reaction SiH3(NH2) + H2O2 → SiH2(OH)(NH2) + H2O in aqueous solution, undissociated solutes at 1 mol L⁻¹ in pure water, no explicit solvent molecules by PBE0-D3(BJ)/SMD//B3LYP-D4 (remark: checked against only a few measurements) → ΔG_rxn at 25 °C -432.8 kJ/mol
non-crystalline In–Ga–Zn oxide with [In]:[Ga]:[Zn] = 1:3:6, Zn atom (bonded to 5 O; to 4 O without the defect; 2.87 Å from the defect) at interstitial H (charge -1; as a hydroxyl; nearest metals Ga at 2.5 Å, Zn at 2.7 Å, Ga at 2.8 Å, Zn at 2.9 Å and In at 2.9 Å) by LAK on r²SCAN geometries (remark: such values missed their lab check; a learned potential made the glass; metals trap two of the electrons, and in HSE06 such forms are almost never as stable as charge +1; includes a lasting rearrangement of the glass) → zinc-67 quadrupolar coupling C_Q 21.8 MHz
a Si dangling bond (backed by three O) with Sb in place of the Si near the interface of nitrided SiO2 on Si(001), 5.9 Å into the amorphous SiO2 from interface 1 by r²SCAN (remark: one site in one model; not checked against measurements) → passivation reaction energy (negative if exothermic) exchanging atoms with rhombohedral Sb and Si (Fermi level at mid-gap of Si) 1.70 eV
single Pb adatom on uncoated RuAl(110) by RPBE (remark: the same calculation in r2SCAN+rVV10 missed its lab check on metal adatoms) → E_ad, free-atom reference (negative for exothermic adsorption) -3.435 eV
amorphous In-Ga-Zn oxide (In:Ga:Zn = 1:2:1), O atom (bonded to 1 In and 2 Ga at 1.85 to 2.20 Å), defect-free, quenched sample 6 by r²SCAN (remark: such values missed their lab check; a learned potential made the glass) → nuclear quadrupole coupling constant C_Q of ¹⁷O 2.87 MHz, quadrupole asymmetry parameter η 0.61
Ir(111) (clean surface), surface Ir atom (bonded to 9 Ir, and to Cl of the adsorbate; 0.1 Å above the adsorbate-free surface's top heavy atom; one of 4 alike) beside intact adsorbed SnCl4, adsorbate coverage of 0.98 per nm² by r²SCAN on r²SCAN+rVV10 geometries (remark: partly dissociated, with a bond stretched by over 18%; at best metastable, as a reacted form is lower) → ground-state partial charge on Ir from Bader analysis 0.12 e, QTAIM charge of Ir in the presence of the core hole, including the hole's charge -0.05 e
non-crystalline In–Ga–Zn oxide with [In]:[Ga]:[Zn] = 4:2:3, In atom (neighbours O at 2.06, 2.07, 2.11, 2.11 and 2.45 Å; nearest metal Zn at 3.19 Å; 5.25 Å from the defect) at an O vacancy holding one H (charge 0; as H on metal; the missing O was bonded to 3 In and 1 Zn; nearest metals In at 1.9 Å, In at 2.4 Å, Zn at 2.5 Å, In at 2.6 Å and Zn at 3.6 Å) by r²SCAN (remark: not checked against measurements; a learned potential made the glass; it may ionize in a larger cell; this method's Ga and In couplings were 30 to 70% too small in two measured radicals; the isotropic part lacks core polarization; this form is never the stable one in HSE06) → ¹¹⁵In isotropic hyperfine coupling constant 195 MHz, smallest-magnitude eigenvalue of the In-115 hyperfine matrix 192 MHz, A_mid(¹¹⁵In) (hyperfine principal value of intermediate magnitude) 192 MHz, ¹¹⁵In hyperfine coupling tensor principal component (largest in magnitude) 201 MHz
reaction SiHCl3* → SiHCl2* + Cl* on Si-terminated tetragonal MoSi2(112) precovered with 3.6 (Cp) per nm², A = 1.65 nm² by r²SCAN+rVV10//rev-vdW-DF2 (remark: the same calculation in rev-vdW-DF2 missed its lab check on clean surfaces' barriers; the barrier may be too high, as the path starts above the reactants' lowest state; the layer rearranges into a higher form than its reference, and a lower one may exist; the search may have missed a lower arrangement of the layer; DFT didn't follow the whole path) → intrinsic activation energy of the surface step, from the adsorbed reactant 1.88 eV, apparent activation energy relative to the gas-phase reactant 1.52 eV